C$_{14}$H$_{8}$Fe$_{2}$N$_{6}$O$_{4}$S$_{4}$ (P$\bar{1}$, no. 2), pressure: 2 GPa by LDA -> maximum local spin moment 1.603 Bohr magnetons
IrPd$_{2}$CoGe$_{8}$ (C2, no. 5) by PBEsol -> theoretical electronic band gap 0.00 eV
ScVB2O6 (R-3) by PET-OMat-S (machine-learned potential) -> lowest zone-center optical phonon frequency (negative if imaginary) 208.2 cm⁻¹
ordered Hf$_{0.25}$Ti$_{0.75}$O$_{2}$ (Immm, no. 71), +0.8% [100] uniaxial strain by HSE06 -> unit-cell edge length a 6.086 Å, length of lattice vector b 6.521 Å, unit-cell parameter c 6.584 Å, crystallographic density D$_{x}$ 5.720 g/cm3, mean distance to the closest neighbouring atom 1.959 Å, minimum first-shell distance around O 1.934 Å